Simulation summary

Within r2SCAN with a full core hole, an O atom (neighbours Ga at 1.91 Å (which has 4 O), Zn at 1.98 Å (4 O), Zn at 2.06 Å (4 O), In at 2.27 Å (5 O); 2.33 Å from the defect) at an O vacancy (charge +2; the missing O was bonded to 1 Ga and 2 Zn; nearest metals Zn at 2.2 Å, Ga at 2.3 Å, Zn at 2.5 Å, Zn at 3.1 Å and Ga at 3.7 Å) in reduced-density amorphous InGaZnO4 (ρ = 5.53 g cm⁻³) (broadened by 1 eV, energy scale aligned to the experimental peak of ZnO) (remark: such values missed their lab check; a learned potential made the glass) is found to have a rising-edge energy at 0.25 Mb in the O K-edge absorption spectrum of 532.67 eV, an O K-edge XAS centroid (528–548 eV) of 538.25 eV, an energy of the 1st of 2 peaks in the oxygen K-edge X-ray absorption spectrum of 534.5 eV and a position of the 2nd of 2 oxygen K-edge absorption peaks of 543.6 eV.